Computed values

Formula	Space group	Case	Theory	Result
TlTeS	P2_1/c, #14	-	PBEsol+D3(BJ)	electronic DOS in a window of about ±0.4 eV centered on the Fermi energy 0.300 states/eV per atom
Ni8B3C	P422, #89	biaxially strained by +2.4% in the (110) plane	HISS	electronic DOS in a window of about ±0.4 eV centered on the Fermi energy 0.320 states/eV per atom; energy relative to the unstrained structure 12.38 meV/atom; mean in-plane stress (negative in compression) 9.542 GPa